[r2SCAN meta-GGA] Ag24Pd11Te (space group Cm): atomic volume = 16.7 Å³ per atom
[r2SCAN meta-GGA] O6ReY2 (space group P4_2/mnm): net magnetization = 0.11 Bohr magnetons per atom
[r2SCAN+rVV10] AsB6 (space group R-3m): atomic volume = 9.2 Å³ per atom
[r2SCAN meta-GGA] C2Hf3SbSn (space group R3m): heat of formation = -0.74 eV per atom
[r2SCAN meta-GGA] BaNb6O7 (space group Cmmm): density ρ = 7.28 g/cm³, cohesive energy Ec = 6.70 eV per atom, DOS at EF = 0.248 per eV per atom
[derived from HSE06, and from the study of doping limits (r2SCAN+rVV10, against HSE06's band edges)] NaO12Sr9Tl5 (space group P31m): energy span from the hole-doping limit to the electron-doping limit = 0.83 eV
[r2SCAN+rVV10] Li4Ho3ScTe8 (space group P-3m1), (0001) surface (remark: 4f levels left out): χ (semilocal DFT) = 2.61 eV, ionization potential (semilocal DFT) = 3.64 eV
[r2SCAN+rVV10] AsCaNaO4 (space group Cmcm): bulk modulus K = 84 GPa